DFT results

| formula | space group | theory | remark | enthalpy of mixing ΔH_mix from the R-3c end members Sc2O3 and Al2O3 [meV atom⁻¹] |
|---|---|---|---|---|
| ScAl3O6 | R3, #146 | PBE0 | doubtful: it includes the strain energy of another functional's geometry | 46.25 |